Calculated properties

| compound | symmetry | theory | remark | result |
|---|---|---|---|---|
| GaAu2 | Cmc2_1 | r2SCAN | metallic, and in good metals electrons carry most of the heat | Pugh ratio (K/G) 4.28; longitudinal acoustic velocity 3.27 km/s; transverse sound velocity 1.38 km/s; average elastic wave velocity vm 1.56 km/s; ΘD 180 K; minimum phonon thermal conductivity 0.50 W/(m·K) |
| Ir2NiV | P4/mmm | r2SCAN | - | saturation magnetization 0.080 T; electron spin polarisation at εF 4 % |
| NaCmTe2 | R-3m | r2SCAN+rVV10 | - | ΔE_hull 0.0 meV/atom; cohesive energy (E_coh) 4.05 eV/atom; mass density 6.79 g/cm^3; total moment μ_tot 0.00 μB per formula unit; formation energy with SOC -1.461 eV/atom |
| Ga3ZnON3 | P1 | r2SCAN | - | calculated VBM–CBM gap 0.00 eV |
| TlVO2(SO4)·3H2O | P2_1 | r2SCAN | - | electron occupation of the 6s subshell per thallium atom 1.9; Tl 6s-band center vs. VBM (occupied states) -1.59 eV; electron occupation of the 6p subshell per thallium atom 0.4; Tl 6p-band center vs. VBM (occupied states) -2.91 eV; electron occupation of the 3d subshell per vanadium atom 2.9; V 3d-band center vs. VBM (occupied states) -2.96 eV |
| In2Ti6C | Fm-3m | r2SCAN | - | intensity reflection coefficient at 450 nm 52 %; intensity reflection coefficient at 550 nm 50 %; intensity reflection coefficient at 633 nm 54 %; intensity reflection coefficient at 650 nm 53 % |
| SrRh2 | Fd-3m | r2SCAN | - | unscreened Drude plasma frequency ħω_p 4.40 eV; energy of the lowest plasmon mode 9.31 eV; negative of the ratio of the real to the imaginary part of the permittivity at 633 nm 0.71; opaque-surface solar absorptance α_sol 33 %; luminous transmittance of a 10 nm thick film 27 %; ⟨ε2^inter⟩ (800–2500 nm) 49 |
| Ta3C2 | P-3m1 | r2SCAN | - | mean Ta Bader volume 13.9 Å3; mean C Bader volume 11.1 Å3 |
| Ni2LiP3O10 | P2_1/m | r2SCAN+U | - | paramagnetic Curie temperature θp 0.39 K |
| Ga3Mg5Sr2 | P-4m2 | r2SCAN | - | energy width ΔE of the hyperbolic window 0.00 eV; ⟨ε2^inter⟩ (800–2500 nm) 24 |
| ZnMg2Sr2 | C2/c | r2SCAN | - | minimum Mg–Zn interatomic distance 2.86 Å; minimum Sr–Zn interatomic distance 3.41 Å |
| L21 InZrCu2 | - | r2SCAN | - | plasma frequency ωp 5.29 eV; root-mean-square Fermi velocity 7.43 ×10⁵ m/s; ρ·λ 13.1 ×10⁻¹⁶ Ω m² |